When Mg₂ZnF₆ (No. 58) is calculated with r2SCAN, the avg. Bader charge (Mg) is 1.80 e, the avg. Bader charge (Zn) is 1.51 e and the avg. Bader charge (F) is -0.85 e.